We ran DFT-HSE06 on the (010) surface of monoclinic TiVS<sub>3</sub> (space group P2<sub>1</sub>/m) (t<sub>film</sub> = 9.7 Å) and found that its work function φ is 5.03 eV.
When the (110) surface of orthorhombic Ni<sub>5</sub>Ge (space group Cmme) (t<sub>film</sub> = 8.1 Å) is calculated with DFT-PBEsol, the work function φ is 5.12 eV.